compound, case, theory, remark, ¹⁷O quadrupolar coupling constant C_Q [MHz], quadrupolar asymmetry
non-crystalline Ga2O3, "O atom (bonded to 3 Ga; 3.45 Å from the defect) at interstitial H (charge +1; as a hydroxyl; nearest metals Ga at 2.4 Å, Ga at 2.5 Å, Ga at 2.6 Å, Ga at 2.6 Å and Ga at 2.7 Å)", r2SCAN meta-GGA, such values missed their lab check; a learned potential made the glass, 6.64, 0.19